GGA-PBEsol predicts that AuCo2Si4 (space group #166) has an electronic DOS in a window of about ±0.4 eV centered on the Fermi energy of 0.397 states/eV per atom.

N12 predicts that a neutral vacancy on the Ge sublattice (V_Ge) in CuGePSe (space group #160) (28-atom cell) has an electronic DOS in a window of about ±0.4 eV centered on the Fermi energy of 0.402 states/eV per atom.

HSEsol predicts that Ir2Mn3CrTi6 (space group #38) has an electronic DOS in a window of about ±0.4 eV centered on the Fermi energy of 0.228 states/eV per atom, an electron spin polarization in an energy window around E_F of -54.24 % and a maximum local spin moment of 2.988 Bohr magnetons.

r²SCAN gives a neutral Ni-on-Cu antisite defect (Ni_Cu) in Al5CuNi3Co (space group #99) (40-atom cell) an electronic DOS in a window of about ±0.4 eV centered on the Fermi energy of 0.368 states/eV per atom, an electron spin polarization in an energy window around E_F of 1.74 %, a total spin moment m_s of the cell of 2.777 Bohr magnetons and a maximum local spin moment of 0.793 Bohr magnetons.

HSE12s predicts that Zr4HfN5 (space group #139) has an electronic DOS in a window of about ±0.4 eV centered on the Fermi energy of 0.275 states/eV per atom.

GAM gives a neutral Sn-on-Pd antisite defect (Sn_Pd) (site 2 of 3) in SnGa3Pd4Ca2 (space group #115) (30-atom cell) an electronic DOS in a window of about ±0.4 eV centered on the Fermi energy of 0.460 states/eV per atom.

GGA-PBEsol gives a neutral vacancy on the Ba sublattice (V_Ba) in GaZn3Ba (space group #107) (25-atom cell) an electronic DOS in a window of about ±0.4 eV centered on the Fermi energy of 0.525 states/eV per atom.

r²SCAN gives Sc6SiSe3S2 (space group #12) an electronic DOS in a window of about ±0.4 eV centered on the Fermi energy of 0.445 states/eV per atom.

r²SCAN predicts that Ni2RhSc3Si3 (space group #38) has an electronic DOS in a window of about ±0.4 eV centered on the Fermi energy of 0.475 states/eV per atom.

optPBE-vdW gives Fe9HfSc2 (space group #166) an electronic DOS in a window of about ±0.4 eV centered on the Fermi energy of 1.029 states/eV per atom, an electron spin polarization in an energy window around E_F of -7.30 % and a maximum local spin moment of 1.632 Bohr magnetons.

r²SCAN predicts that Pb substituting for Si in Fe13Si2 (space group P-1) (1 in 4) has an electronic DOS in a window of about ±0.4 eV centered on the Fermi energy of 0.566 states/eV per atom, an electron spin polarization in an energy window around E_F of -36.14 %, a total spin moment m_s of the cell of 66.29 Bohr magnetons and a maximum local spin moment of 2.811 Bohr magnetons.

r²SCAN predicts that Ag substituting for Au in Y5Ru2Au (space group Fmmm) (1 in 4) has an electronic DOS in a window of about ±0.4 eV centered on the Fermi energy of 0.762 states/eV per atom.

HSE06 predicts that substitutional Si on the C site (Si_C) in GaCo3C (space group #221) (1 in 7) has an electronic DOS in a window of about ±0.4 eV centered on the Fermi energy of 0.328 states/eV per atom.

HSE06 gives IrMoO6 (space group #128) an electronic DOS in a window of about ±0.4 eV centered on the Fermi energy of 0.351 states/eV per atom.

HSE12 gives substitutional Cd on the Ga site (Cd_Ga) in GaZnAg6 (space group #123) (1 in 4) an electronic DOS in a window of about ±0.4 eV centered on the Fermi energy of 0.242 states/eV per atom.

GGA-PBEsol predicts that a neutral Ru vacancy in RuIr3 (space group C2/m) (32-atom cell) has an electronic DOS in a window of about ±0.4 eV centered on the Fermi energy of 0.923 states/eV per atom.

r2SCAN+SOC predicts that neutral B in an interstitial position (B_i) in In2PdY6 (space group #189) (27-atom cell) has an electronic DOS in a window of about ±0.4 eV centered on the Fermi energy of 1.111 states/eV per atom.

SOGGA predicts that a neutral vacancy on the Si sublattice (V_Si) (site 6 of 8) in Si2CGe (space group #8) (48-atom cell) has an electronic DOS in a window of about ±0.4 eV centered on the Fermi energy of 0.227 states/eV per atom.

r²SCAN gives substitutional In on the Ga site (In_Ga) (8-fold site) in Ga9Ir2Y3 (space group #12) (1 in 18) an electronic DOS in a window of about ±0.4 eV centered on the Fermi energy of 0.268 states/eV per atom.

GGA-PBEsol gives substitutional Al on the In site (Al_In) in InHf3N2 (space group #194) (1 in 6) an electronic DOS in a window of about ±0.4 eV centered on the Fermi energy of 0.438 states/eV per atom.

LDA gives substitutional S on the O site (S_O) (site 1 of 2) in CuIr2O6 (space group #136) (1 in 24) an electronic DOS in a window of about ±0.4 eV centered on the Fermi energy of 0.658 states/eV per atom.

HSE06 gives a neutral Mo-on-Ti antisite defect (Mo_Ti) in CuMoTi2 (space group #225) (32-atom cell) an electronic DOS in a window of about ±0.4 eV centered on the Fermi energy of 0.652 states/eV per atom.

GGA-PBEsol gives Al3Zn3Ti2 (space group #47) (remark: doubtful: the average over energy may be far from the value at the Fermi level itself, and can even change the other way) an electronic DOS in a window of about ±0.4 eV centered on the Fermi energy of 0.355 states/eV per atom.

SOGGA predicts that a neutral Rh-on-Cu antisite defect (Rh_Cu) (next to 12 Cu) in Cu7Rh (space group #225) (32-atom cell) has an electronic DOS in a window of about ±0.4 eV centered on the Fermi energy of 0.627 states/eV per atom.